Simulation summary

With LDA, we obtain for Bi2SbAsSe3Te3 (Pm) (remark: doubtful: it includes the strain energy of another functional's geometry) an energy of mixing from Bi2Sb2Se3Te3 and Bi2As2Se3Te3 in the Pm structure of -7.169 meV/atom.